DFT results

[DFT-LDA] CuGeP2 in No. 122, biaxial ε∥ = +1%, (001) plane: atomic volume = 18 A^3/atom
[BEEF-vdW] NbTaCSe2 in No. 12: calculated Eg = 0.0 eV
[rVV10] Bi2S2BrI in Pmm2 (remark: doubtful: it relaxed to a cell whose proportions differ from the given one's by over 8%): me* = 0.18 m_e
[EAM (force field)] Al7Ni in No. 12 (remark: without LO-TO splitting): top zone-centre optical mode = 322 1/cm
[DFT-LDA] Cd3MgS4 in No. 215: atomic volume = 23 A^3/atom
[r2SCAN meta-GGA] Pb5SeTe4 in No. 160: E_f = -0.4 eV atom⁻¹
[PBEsol+DMFT] NiTiSrAs2 in No. 119: long-time d-shell moment in the paramagnet (maximum over sites) = 0.073 μB, highest instantaneous on-site magnetic moment of the d electrons = 1.616 μB, ratio of the quasiparticle effective mass to the band mass = 1.321
[SevenNet-l3i5 (machine-learned potential)] WAlSe3S in Amm2: highest Γ-point phonon frequency of the simulation cell = 377.1 1/cm